Calculated properties

monoclinic Ba2Cr2Ti4O13 (C2/m, #12) by r2SCAN+U => magnetic moment 0.00 μB/atom
chalcopyrite lithium selenoindate by r2SCAN, harmonic => lowest optical phonon at Γ (negative if imaginary) by r2SCAN 65 cm⁻¹, highest phonon at Γ without the LO shift by r2SCAN 344 cm⁻¹, lowest phonon among the waves that double the cell (negative if imaginary) by r2SCAN 37 cm⁻¹, most imaginary phonon (negative, or 0 if there is none) by r2SCAN 0 cm⁻¹, top of the phonon spectrum by r2SCAN 356 cm⁻¹, mean phonon frequency by r2SCAN 178 cm⁻¹
kesterite AZTS (2 1 1) surface by r2SCAN => surface energy 0.52 J/m2
orthorhombic strontium zirconium trioxide (Pnma, #62) by G0W0 with spin-orbit coupling => calculated band gap 5.89 eV
In2Sn5Bi2 (C2/m) by r2SCAN+rVV10 => calculated band gap 0.00 eV
BaZn2Sb2 (Pnma), (011) surface by r2SCAN => surface energy 0.53 J/m2
cubic Zn4SeS3 (P-43m, #215) by HSE06 => calculated least direct gap 3.03 eV, calculated band gap with spin-orbit coupling 2.97 eV
Ca2NbN2 (P-3m1) by r2SCAN+rVV10 => volume 16.0 Å³/atom
tetragonal LaInO (P4/nmm, #129) by r2SCAN+rVV10 => formation energy -2.30 eV/atom
Bi4CdTe7 (P-3m1) by strained cells' stresses (r2SCAN+rVV10) => longitudinal modulus, as AMSET was given it 55 GPa
monoclinic GeSiSe3 (C2/m, #12) by HSE06, with r2SCAN's spin-orbit correction => calculated band gap in the photodiode 1.54 eV
Ag2BeSnS4 (I-42m) by HSE06 => calculated least direct gap 1.45 eV
Li8Pr7Ge10 (Cmmm) by r2SCAN+rVV10 => formation energy -0.79 eV/atom
CuGa3 (Immm) by r2SCAN with the coupling to phonons => Sommerfeld coefficient γ in r2SCAN 4.73 mJ/(mol K²)
tetragonal AgZn2InSe4 (I-42m, #121) by HSE06 (remark: with a line 96% as strong at 192 cm⁻¹) => strongest Raman line between 150 and 450 cm⁻¹ in HSE06 161 cm⁻¹
cubic Ho3SnN (Pm-3m, #221), wavelength: 633, thickness: 10 by PBEsol => contrast of the reflectance between polarisations at 633 nm 0 points, redness a* less yellowness b* 1.0